Simulation summary

RPBE on rescaled r2SCAN geometries predicts that cleavage through a sheet of Re on Ir sites in the (111) plane of Ir (Fm-3m) (3.91 Re per nm² or 1 per 4 primitive cells of the plane, neutral cell, cut between atomic planes 2.22 Å apart) (remark: the same calculation in r2SCAN missed its lab check) has a change in the relaxed work of separation per Re atom (its segregation energy from the crystal to the new surface, negative if it embrittles) of 0.43 eV and a relative change in the relaxed work of separation (from the pure crystal's) of 6.4 %.